{"compound": "Bi₂AlCrO₆", "space_group": "No. 7", "method": "r2SCAN+U", "calculated band gap [eV]": 2.70}